Calculated properties

Formula  Symmetry  Theory  Result
orthorhombic sodium amide  -  DFT (r2SCAN)  N 2p orbital occupancy per atom 4.5; DOS-weighted average of E − E_VBM over occupied N 2p states -2.48 eV; H 1s orbital occupancy per atom 0.4; DOS-weighted average of E − E_VBM over occupied H 1s states -5.55 eV
Gd4ZrO4Se4  C2/m  DFT (r2SCAN)  O 2p orbital occupancy per atom 4.8; DOS-weighted average of E − E_VBM over occupied O 2p states -3.63 eV; Se 4p orbital occupancy per atom 4.7; DOS-weighted average of E − E_VBM over occupied Se 4p states -1.62 eV